compound	space group	case	functional	result
CeSeF	P63/mmc	on the lattice of CeSF	PBEsol	spin polarization near E$_F$ 92.69 %; max. atomic spin moment m$_s$ 0.829 Bohr magnetons
tetragonal Mg$_2$SnTe$_4$	I-42m	-	SG4	electron effective mass m* 0.46 m₀